Simulation summary

* Pt2PdGe (Fmmm), neutral Ge-on-Pd antisite defect, 32-atom simulation cell, with respect to the elemental phases: HSE (remark: doubtful: it includes the strain energy of another functional's geometry) ΔEf 1.6 eV
* ordered K0.8Na0.2At (R-3m), neutral At vacancy (site 2 of 3), 30-atom simulation cell, with respect to the elemental phases: MS0 (remark: doubtful: it includes the strain energy of another functional's geometry) ΔEf 3.5 eV
* CaPtPdAl2 (P4/nmm), neutral Pt-on-Al antisite defect (4-fold site), 30-atom simulation cell, with respect to the elemental phases: r²SCAN ΔEf 0.9 eV
* HfWZn4 (F-43m), neutral Zn vacancy, 24-atom simulation cell, with respect to the elemental phases: GGA-PBEsol ΔEf 1.9 eV
* TiRh4Al3 (P4/mmm), neutral Ti-on-Al antisite defect (site 2 of 3), 32-atom simulation cell, with respect to the elemental phases: OFR2 (remark: doubtful: it includes the strain energy of another functional's geometry) ΔEf 0.9 eV
* Sn3GeS3Se5 (P3m1), neutral Se vacancy (site 2 of 5), 48-atom cell, from the pure elements: HSE (remark: doubtful: it includes the strain energy of another functional's geometry) ΔEf 1.3 eV
* Cu3TeS3F (R3m), neutral Cu-on-S antisite defect, 32-atom simulation cell, with respect to the elemental phases: r²SCAN (remark: doubtful: it includes the strain energy of another functional's geometry) ΔEf 1.7 eV
* YIrBi (P31m), neutral Y self-interstitial, 27-atom simulation cell, with respect to the elemental phases: HSE (remark: doubtful: it includes the strain energy of another functional's geometry) ΔEf 2.2 eV
* Zr2RhPt3Si4 (P-4m2), neutral Rh vacancy, 40-atom simulation cell, with respect to the elemental phases: GGA-PBEsol ΔEf 2.4 eV
* LaPdGaN (P4/nmm), neutral N vacancy, 32-atom simulation cell, with respect to the elemental phases: rev-vdW-DF2 (remark: doubtful: it includes the strain energy of another functional's geometry) ΔEf 2.4 eV
* Au2Cu3InSn6 (R-3), neutral In-on-Au antisite, 24-atom cell, from the pure elements: r²SCAN ΔEf 0.6 eV
* zinc gallate (Imma), neutral Ga vacancy (4-fold site), 28-atom simulation cell, with respect to the elemental phases: GGA-PBEsol ΔEf 8.4 eV
* rhodium monoboride (P6_3/mmc), neutral B vacancy, 32-atom simulation cell, B-rich chemical potentials: MACE-MPA-0 (machine-learned potential) ΔEf 1.1 eV
* TiPd4 (I4/m), neutral Ti-on-Pd antisite, 30-atom cell, Pd-rich: HSE (remark: doubtful: it includes the strain energy of another functional's geometry) ΔEf 1.8 eV
* Sr2PtAl (R3m), neutral Al vacancy, 28-atom simulation cell, with respect to the elemental phases: PET-OMat-S (machine-learned potential) ΔEf 1.0 eV
* ZrMoSeTe3 (P3m1), neutral Zr-on-Mo antisite defect, 24-atom simulation cell, with respect to the elemental phases: rVV10 ΔEf -1.2 eV